Simulation summary

At the B3PW91 level, Se at the Si position in SrSi2-type barium silicide (1 in 32) (remark: doubtful) shows a calculated largest Eg near the Fermi energy of 0.811 eV and a calculated highest occupied to lowest unoccupied eigenvalue gap of 0.811 eV. Experiment gives undoped BaSi2 (orthorhombic BaSi2 type, Pnma) a band gap of 1.3 eV (300 K, indirect).
According to DSH, magnesium metasilicate post-perovskite has a calculated largest Eg near the Fermi energy of 8.476 eV and a calculated highest occupied to lowest unoccupied eigenvalue gap of 8.476 eV. Experiment gives MgSiO3 (enstatite, Pbca) a band gap of 8.8 eV (300 K, normal-incidence specular reflectance).
At the r2SCAN0 level, neutral As on the P site (site 2 of 3) in rhombohedral As5In8P3 (space group R3m) (48-atom cell) shows a calculated largest Eg near the Fermi energy of 1.498 eV and a calculated highest occupied to lowest unoccupied eigenvalue gap of 1.498 eV.
At the PBEsol level, CsCdAs3O6 (space group R3) shows a calculated largest Eg near the Fermi energy of 2.493 eV and a calculated highest occupied to lowest unoccupied eigenvalue gap of 2.493 eV.
At the GW (G0W0@r2SCAN) level, Cd at the Zn position in monoclinic O8Si3Zn2 (space group C2/m) (1 in 6) shows a calculated largest Eg near the Fermi energy of 5.578 eV and a calculated highest occupied to lowest unoccupied eigenvalue gap of 5.578 eV.
According to r2SCANh, a neutral missing S atom in trigonal H2S2Sr (space group P-3m1) (45-atom cell) has a calculated largest Eg near the Fermi energy of 4.494 eV and a calculated highest occupied to lowest unoccupied eigenvalue gap of 4.494 eV.
At the HSE06 level, Sc at the Y position in monoclinic CuSe2Y (space group P21/c) (1 in 8) shows a calculated largest Eg near the Fermi energy of 1.824 eV and a calculated highest occupied to lowest unoccupied eigenvalue gap of 1.824 eV.
According to HSE06, trigonal AlAsGaSb (space group P3m1) has a calculated largest Eg near the Fermi energy of 0.452 eV and a calculated highest occupied to lowest unoccupied eigenvalue gap of 0.452 eV.
At the HSE06 level, Bi substituting for Sn in a sheet of ZrSnS4 (1 in 6) (remark: doubtful: the cell isn't fully relaxed) shows a calculated largest Eg near the Fermi energy of 1.115 eV and a calculated highest occupied to lowest unoccupied eigenvalue gap of 0.000 eV.
According to r2SCAN+D4+SOC, P at the Te position (site 1 of 5) in monoclinic Cd5MgSeTe5 (space group Pm) (1 in 10) has a calculated largest Eg near the Fermi energy of 1.026 eV and a calculated highest occupied to lowest unoccupied eigenvalue gap of 0.000 eV.
According to DD-PBE0, Co at the Mg position in antifluorite magnesium methanide (1 in 32) has a calculated largest Eg near the Fermi energy of 1.169 eV, a calculated highest occupied to lowest unoccupied eigenvalue gap of 1.169 eV, a net spin magnetization integrated over the cell of 3 μ_B and a largest local magnetic moment (spin contribution) of 2.264 μ_B.
According to HSE06, a neutral Ga vacancy (site 4 of 6) in Ga6NPAs4 (space group Cm) (36-atom cell) has a calculated largest Eg near the Fermi energy of 0.752 eV and a calculated highest occupied to lowest unoccupied eigenvalue gap of 0.000 eV.